Within r²SCAN+rVV10, the reaction [C2H3O2]* + Zr(NMe2)4 → NMe2* + [C2H3O2]Zr(NMe2)3* (Zr(NMe2)4 = tetrakis(dimethylamido)zirconium) at a full inhibitor layer of acetic acid (bound by AcOH → C2H3O2* + ½ H2; 5.6 per nm²) on clean (100)-oriented TiN surface (supercell area of 1.78 nm²) (remark: an unconfirmed saddle) is found to have a Bader charge of the reacting Ti atom at the transition state of 1.98 e, a Bader charge of the reacting O atom at the transition state of -1.29 e, a Bader charge of the reacting Zr atom at the transition state of 2.44 e and a Bader charge of the reacting N atom at the transition state of -1.20 e.